Task: estimate the r2SCAN+rVV10 result for the (100) surface plane of Ca₂Sb₂S₅ (P2₁/c, monoclinic).
Answer: ionization energy 4.69 eV

Task: estimate the r2SCAN+rVV10, for its lowest face result for Er2Mg3Ru (P4/mmm).
Answer: E_surf 0.89 J m⁻² and WF 3.31 eV

Task: estimate the DFT-r2SCAN result for ZnCa₂N₂ (I4/mmm, tetragonal).
Answer: shear modulus μ 49 GPa and Young's modulus 124 GPa

Q: What does DFT-r2SCAN give for a neutral O vacancy in KSrNb2O6 (Fm-3m)?
A: The change in net magnetic moment per vacancy is 1.18 Bohr magnetons.

Q: What does HSE06+D3 give for Cs2SnSe3 (C2/m)?
A: The formation energy per atom is -1.08 eV/atom.

Task: estimate the r2SCAN+rVV10 result for La5Ge3N (Pnma).
Answer: volume per atom 26.2 Å3/atom

Task: estimate the r2SCAN+rVV10 result for Sc₄Te₅ (I4/m, tetragonal).
Answer: volume per atom 27.3 Å3/atom

Task: estimate the r2SCAN+rVV10, with faces that a learned potential relaxed and DFT didn't result for Sc₅Te₃ (P6₃/mcm, hexagonal).
Answer: 5 nm particle formation energy from slabs optimized with a machine learning potential rather than DFT -0.795 eV/atom

Q: What does r2SCAN+U give for V₂FeO₆ (P-1, triclinic)?
A: The volume per atom is 11.2 Å3/atom.

Task: estimate the r2SCAN+rVV10 result for CsAsBr₄ (C2/m, monoclinic).
Answer: volumetric mass density 4.15 g/cm3, energy relative to competing phases 47 meV/atom and cohesive energy 2.65 eV/atom

Q: What does r2SCAN+U give for a neutral Mo vacancy defect in trigonal Mo₂HfO₈ (P-31c, trigonal) (Mo-rich chemical potentials)?
A: The E_f is 11.03 eV.

Q: What does DFT-PBEsol give for InIrY₄ (F-43m, cubic)?
A: The shear modulus μ is 33 GPa and the Young's modulus is 85 GPa.

Q: What does DFT-r2SCAN give for the (010) surface plane of RuSrO₃ (Pnma, orthorhombic)?
A: The energy of adsorption of OH (r²SCAN meta-GGA) is -0.32 eV.

Task: estimate the DFT-r2SCAN result for Sn₃Pd₅Ba (Cmcm, orthorhombic).
Answer: volumetric mass density 8.73 g/cm3, energy relative to competing phases 1 meV/atom, cohesive energy 4.23 eV/atom and N(EF) 0.40 per eV per atom

Task: estimate the DFT-HSE06 result for SnTe₅ (P-3m1, trigonal).
Answer: computed Eg 0.00 eV

Q: What does DFT-r2SCAN give for nitrogen dissolved at low concentration in ZrHf₃C₂ (R-3m, rhombohedral)?
A: The enthalpy of solution of N substituting for C is -3.94 eV, the heat of solution of nitrogen on the carbon sublattice at the solubility limit is 0.42 eV and the volume change per N atom substituting for C is -2.0 Å3.